Simulation summary

According to ωB97M-V//r2SCAN+rVV10, the reaction Si-H* + Hf(MeCp)2Me(OMe) → Si-Hf(MeCp)2(OMe)* + CH4 (Hf(MeCp)2Me(OMe) = methoxo(methyl)bis(methylcyclopentadienyl)hafnium) on Si(100)-(2×1) with two H per dimer, one on each dimer atom (A = 1.18 nm² per cell) (remark: not checked against measurements; the gaseous product is hardly bound there) has a reaction energy (from the separated reactants to the adsorbed products) of -0.82 eV.
At the LDA level, wurtzite Al0.75Sc0.25N with Y on 8.33% of the cation sites ((0001) film at 0% biaxial strain, one quasi-random Al32Sc12Y4N48 cell, lowest unconstrained path found for polarization reversal in 48 formula units) (remark: not checked against measurements) shows a switching barrier of 64.8 meV per formula unit.
According to ωB97M-V/SMD//B3LYP-D4, the intermediate in the aqueous cleavage of the In-As bond of In(OH)2(H2O)-AsH2 (a cluster model of InAs) by acid hydrolysis with H3O⁺ (3 further explicit waters, etchant at 1 mol/L, hydrolysis; at this point: with the bond whole and no new group other than water on the metal) has a In-As Wiberg bond order (bond to the leaving group) of 0.62, an intrinsic atomic orbital charge on the central In of 1.48 e and an intrinsic atomic orbital charge on the leaving As of 0.34 e.
According to ωB97M-V/SMD//B3LYP-D4 with no outer waters, [Mn(NH3)3(OH)(H2O)]⁺ in aqueous solution (trigonal bipyramidal, sextet) has a lowest Wiberg bond order from Mn to ammonia of 0.18, a highest Wiberg bond order from Mn to ammonia of 0.20, a Wiberg bond order from Mn to hydroxide of 0.34 and a Wiberg bond order from Mn to water of 0.10.
At the LAK on r2SCAN geometries level, an O atom (bonded to 2 In and 1 Ga at 1.86 to 2.16 Å) in amorphous phase of In-Ga-Zn-O with 3:1:1 cation stoichiometry (undefected host, quenched structure no. 2) (remark: such values missed their lab check; a learned potential made the glass) shows a quadrupole coupling C_Q of ¹⁷O of 1.96 MHz.
At the r2SCAN ΔSCF level, an O atom (neighbours Ga at 1.80 Å (which has 4 O), Ga at 1.97 Å (5 O), In at 2.16 Å (6 O), In at 2.30 Å (5 O); 2.64 Å from the defect) at interstitial H (charge -1; as H on metal; nearest metals In at 1.9 Å, In at 1.9 Å, Ga at 2.7 Å, Ga at 2.8 Å and Ga at 3.3 Å) in amorphous oxide of In and Ga in the atomic ratio 1:2 (remark: not checked against measurements; a learned potential made the glass; usually not the lowest form at this charge; without the cell's charged background, about 0.2 eV higher per unit of positive charge) shows a core-level O 1s binding-energy shift (relative to its element's mean in the defect-free film) of 0.50 eV.
According to r2SCAN, the C–C complex (C_O–C_O) in sapphire (aluminium oxide) (charge -2, C1 symmetry, atom: the defect's C with the longer distance to its nearest Al, with 4 Al and 1 C as neighbours) has an on-site force constant (stiffest axis, with all other atoms held) of 37.2 eV/Å², an on-site force constant (middle axis, with all other atoms held) of 25.2 eV/Å² and an on-site force constant (softest axis, with all other atoms held) of 10.8 eV/Å².
At the r2SCAN level, interstitial H in non-crystalline In-Zn oxide of metal ratio In:Zn = 1:3 (H attached to Zn (1.63 Å) and a second Zn (1.68 Å), 2.45 Å from the closest O, charge state q = -1) (remark: a learned potential made the glass; this method's wavenumbers just missed their lab check) shows a highest harmonic wavenumber of H of 1823 cm-1 and a Bader charge of H of -0.45 e.
According to PBEsol ΔSCF on r2SCAN+rVV10 geometries, a C atom (in C5H9O2; bonded to 3 H and C; one of 2 alike) of reacted acetylacetone (enol) (turned into C5H9O2 (with H from the slab, on Si)) on Si0.5Ge0.5(100)-(2×1), with one H on each dimer atom (coverage 0.82 per nm²) (remark: one random arrangement of the alloy; other products may be lower) has a core-level C 1s binding energy (from the vacuum level of the adsorbate-free surface, calibrated to one measured line) of 289.22 eV.
At the PBE0-D3(BJ)/SMD//B3LYP-D4 level, the cleavage of the Si–O bond by HF in water for the Si(OH)F2-OSiH3 cluster model of SiO2 (associative attack at 1 molar etchant, with 3 more water molecules included explicitly) (remark: this method missed its lab check) shows a Gibbs energy barrier at 25 °C (largest rise from the reactants or any minimum reached first) of 38.0 kJ/mol and a log10 of the Eyring rate per bond in s⁻¹ (25 °C, 1 mol/L of etchant) of 6.1.
According to ωB97X-D3(BJ), the ligand redistribution WF6(g) + AlH3(g) → WHF5(g) + AlH2F(g) has a W-H distance (new bond in the first product) of 1.71 Å, a W-H Mayer bond order (new bond in the first product) of 0.95, a Hirshfeld charge on the W in the first product of 0.91 e, a Al-F distance (new bond in the second product) of 1.66 Å, a Al-F Mayer bond order (new bond in the second product) of 1.08 and a Hirshfeld charge on the Al in the second product of 0.61 e.
According to r2SCAN+rVV10, one Hf atom on free-standing graphene with a six-atom hole (one ring) whose 6 rim atoms are replaced by O (at its deepest site) (remark: a lower state that displaces an atom of the sheet isn't counted) has a distance from the sheet's mid-plane of 0.42 Å, a Bader charge of Hf of 2.26 e, a Hirshfeld moment of Hf of 0.00 μB, a net spin moment of 0 μB, a shortest Hf-O distance of 1.97 Å and a shortest Hf-C distance of 2.08 Å.
At the rev-vdW-DF2//r2SCAN+rVV10 level, the reaction N-H* + Si2Cl6 → N-Si(SiCl3)Cl2* + HCl (first ligand exchange; SiCl3 = trichlorosilyl) on β-Si3N4(0001) with 6.0 NH2 and 6.0 NH per nm² (1.50 nm² cell) (remark: not checked against measurements; other bonds change too) shows a reaction energy (from the separated reactants to the separated products) of -0.28 eV, a reaction energy (from the separated reactants to the adsorbed products, before desorption) of -1.13 eV and a desorption energy of the gaseous product of 0.85 eV.
According to rev-vdW-DF2, CH2CH on the Al/Sc-terminated (111) surface of Al3Sc at an initial N coverage of 13.8 atoms nm⁻² (in-plane cell area 1.16 nm²) (remark: this method missed its lab check on clean surfaces; the surface itself rearranges; the layer rearranges into a higher form than its reference, and a lower one may exist; the layer has a lower arrangement that the search missed; the layer is metastable) has a formation energy (against CH4(g) and H2(g)) of 1.31 eV and a change in adsorption energy from the clean surface (positive if weaker) of -0.69 eV.
According to TASK on r2SCAN geometries, SnO2 (tetragonal, P42/mnm) with 4.17% Sb occupancy of the Sn site (1.1×10²¹ cm⁻³) (periodic charge-neutral doping, pristine r2SCAN lattice constants, SOC not included) (remark: the same calculation in HSE06 missed its lab check) has a rise of the absorption edge (undoped host with as many electrons in rigid bands) of 1.405 eV, an optical effective mass (undoped host with as many electrons in rigid bands) of 0.414 m_e and a unscreened plasma energy (undoped host with as many electrons in rigid bands) of 1.96 eV.
At the rev-vdW-DF2 level, the reaction CH3CH2C(O)CCCHCHCH* + O* → CH3CH2C(O)CCCHCHC* + OH* on the Mo(321) surface (remark: this method missed its lab check) shows an activation barrier from the separately adsorbed reactants of 1.39 eV.
According to r2SCAN, the 24 In atoms in InGaZnO4 with an amorphous structure (undefected host, quenched structure no. 4) (remark: such values missed their lab check, which had only other elements; a learned potential made the glass) has a mean size of the quadrupole coupling C_Q of ¹¹⁵In (over all) of 186 MHz, a mean size of the quadrupole coupling C_Q of ¹¹⁵In (over the 12 bonded to 5 O) of 212 MHz and a mean size of the quadrupole coupling C_Q of ¹¹⁵In (over the 10 bonded to 6 O) of 156 MHz.
At the RPBE//rev-vdW-DF2 level, the reaction HCl* → Cl* + H* on Ni/Si-terminated NiSi(111) precovered with 3.5 Cl per nm² (in-plane cell area 1.16 nm²) (remark: not checked against measurements; the layer rearranges into a higher form than its reference, and a lower one may exist) shows a reaction energy (each species adsorbed separately) of -0.66 eV.
At the r2SCAN level, interstitial H in amorphous In-Ga-Zn-O with an In:Ga:Zn atomic ratio of 2:3:1 (H attached to In (1.79 Å) and a second In (2.06 Å), 2.47 Å from the closest O, charge state q = -1) (remark: a learned potential made the glass; this method's wavenumbers just missed their lab check) shows a highest harmonic wavenumber of H of 1684 cm-1 and a Bader charge of H of -0.46 e.
At the HSE06 ΔSCF on r2SCAN+rVV10 geometries level, an F atom (bonded to Zr of the surface; one of 2 alike) of reacted XeF2 (split into Xe (with no bond to the surface) and 2 × F (on Zr)) on OH-terminated m-ZrO2(-111) (4.5 bridging OH nm⁻²) (surface coverage 0.75 nm⁻²) (remark: not checked against measurements; other products may be lower) shows a core-level F 1s binding-energy shift (relative to F bonded to Xe in gaseous XeF2) of -3.06 eV.
At the harmonic transition-state theory on optB88-vdW//rev-vdW-DF2 level, the elementary step CH3NCH2* + * → CH3NCH* + H* on Cu(111) (remark: the same calculation in rev-vdW-DF2 missed its lab check on barriers) shows a log10 of the forward rate constant in s⁻¹ (200 °C) of 1.6, a log10 of the forward rate constant in s⁻¹ (300 °C) of 3.5, a log10 of the forward rate constant in s⁻¹ (400 °C) of 4.9, a log10 of the backward rate constant in s⁻¹ (300 °C, per site at unit coverages) of 6.8 and a log10 of the reaction probability per collision from the gas (300 °C) of -6.2.
At the RPBE//r2SCAN+rVV10 level, bis(cyclopentadienyl)dimethylhafnium adsorbed on clean TiN(100) (A = 1.16 nm² per cell) (remark: not checked against measurements) shows a molecular adsorption energy (negative if bound) of 0.45 eV.
According to ωB97M-V//ωB97X-D3(BJ), the gas-phase ion-pair dissociation e⁻ + InFCl2 → InCl2⁺ + F⁻ + e⁻ (remark: not checked against measurements) has a thermochemical threshold energy at 0 K of 9.24 eV.
At the ωB97M-V//ωB97X-D3(BJ) level, the gas-phase dissociative ionization e⁻ + Zr(OtBu)3 → Zr(OtBu)2 + OtBu⁺ (rearranged) + 2 e⁻ (remark: not checked against measurements; spin-contaminated) shows a thermochemical threshold energy at 0 K of 11.06 eV.
According to optB88-vdW//rev-vdW-DF2, the reaction Zn(Me-amd)* → Zn* + Me-amd* on Ru(0001) (Me-amd: N,N'-dimethylacetamidinate) (remark: the same calculation in rev-vdW-DF2 missed its lab check) has an activation barrier from the adsorbed reactant of 0.01 eV.
According to r2SCAN+rVV10, one H2 molecule in amorphous SiO2 (remark: a learned potential made the glass; in some cells one of the path's saddles is unconfirmed, so the barrier may be too low) has a barrier to permeation (highest point of the easiest path through the glass, relative to the free gas, median over 5 cells) of 0.27 eV, a barrier to permeation with zero-point energy (highest point of the easiest path through the glass, relative to the free gas, median over 5 cells) of 0.37 eV, a barrier to diffusion (highest point of the easiest path through the glass, relative to the lowest site, median over 5 cells) of 0.39 eV and a barrier to diffusion with zero-point energy (highest point of the easiest path through the glass, relative to the lowest site, median over 5 cells) of 0.45 eV.
According to ωB97M-V//ωB97X-D3(BJ), the gas-phase dissociation SiH2(NEt2) → SiH2 + NEt2 (remark: not checked against measurements) has a bond dissociation energy at 0 K of 2.80 eV.
According to PBE0-D3(BJ), the gas-phase reaction Si(nBu)F3 → SiF3 + nBu has a bond dissociation enthalpy at 298 K of 395.2 kJ/mol and a reaction entropy at 298 K and 1 bar of 193 J/(mol K).
According to r2SCAN, a Ga atom (bonded to 4 O at 1.79 to 1.86 Å) (the higher in coupling of 2 such) in amorphous phase of In-Ga-Zn-O with 1:3:2 cation stoichiometry (undefected host, quenched structure no. 1) (remark: such values missed their lab check; a learned potential made the glass) has a quadrupole coupling C_Q of ⁷¹Ga of 16.4 MHz and a field-gradient asymmetry η of 0.37.
According to r2SCAN-D4//ωB97X-D3(BJ), the gas-phase dissociative electron attachment e⁻ + Pd(allyl)H → PdH⁻ + allyl (remark: not checked against measurements) has a thermochemical threshold energy at 0 K of 0.92 eV.
At the r2SCAN + harmonic transition-state theory level, oxygen vacancy (V_O) close to the interface between amorphous HfO2 and amorphous Al2O3 (1.9 Å into the amorphous HfO2 from interface 1, total charge +2, reaction: H in the O vacancy + H on a nearby anion → the vacancy + H2) (remark: one path at one site in one model; only H's modes are counted; no tunnelling; not checked against measurements) shows a kinetic isotope effect on the reverse rate, hydrogen over deuterium (at 125 °C) of 2.4 and a kinetic isotope effect on the reverse rate, hydrogen over deuterium (at 400 °C) of 2.1.
At the transition-state theory on r2SCAN+rVV10 level, the reaction [C5H5N]H* + HfCl4 → [C5H5N]HfCl3* + HCl at a full inhibitor layer of pyridine (bound by pyridine + H* → C5H6N*; 1.4 per nm²), less one molecule per cell, on amorphous TiO2 surface bearing 4.1 OH groups per nm² (1.46 nm² slab cell, gas phase at 10 Pa) (remark: not checked against measurements; one patch of a glass that a learned potential made; with estimated vibrations) shows a log10 of the net rate per site in s⁻¹, ignoring competing reactions (150 °C) of -21.2, a log10 of the net rate per site in s⁻¹, ignoring competing reactions (250 °C) of -14.7 and a log10 of the net rate per site in s⁻¹, ignoring competing reactions (350 °C) of -10.2.